Formula, Space group, Functional, Result
TiV₅Ga₂, "P4̄m2, #115", r2SCAN meta-GGA, ρλ along the worst axis 18.3 ×10⁻¹⁶ Ω m²; degree of transport spin polarisation -20 %
Rb2GeCl6, Fm-3m, r2SCAN+rVV10, 4p-projected electron count per Rb site in the occupied bands 6.0; occupied Rb 4p band centre relative to the VBM -8.46 eV; 4s-projected electron count per Ge site in the occupied bands 1.1; occupied Ge 4s band centre relative to the VBM -9.14 eV; 4p-projected electron count per Ge site in the occupied bands 2.0; 3p-projected electron count per Cl site in the occupied bands 5.5
Cr₃Nb₅Se₂₀, "Pm, #6", r2SCAN+rVV10, elastic constant C11 58.4 GPa; elastic constant C12 25.2 GPa; elastic constant C13 16.7 GPa; elastic constant C22 131 GPa; elastic constant C23 15.7 GPa; elastic constant C33 93.4 GPa
Rb₃TlRu₂O₈, "P3̄m1, #164", r2SCAN meta-GGA, magnitude of the Ru spin magnetic moment with spin-orbit coupling 0.79 μ_B; magnitude of the O spin magnetic moment with spin-orbit coupling 0.17 μ_B
C₈H₅NO₈U, "C2/c, #15", r2SCAN+rVV10, heat of formation -1.0 eV/atom
KCuRe2O8, P-3, r2SCAN meta-GGA, heat of formation -1.7 eV/atom
LaMgZn₂, "P6₃/mmc, #194", r2SCAN meta-GGA, ε′(633 nm) -7.3; ε2 at 633 nm 28
Ni₂(TeO₃)Cl₂, "P2₁/m, #11", r2SCAN+U+rVV10, "hole eff. mass (5° from bc-plane normal) 1.1 m₀; effective mass of holes at 5° to the c-axis 3.1 m₀; b-axis hole mass mh,b 6.5 m₀"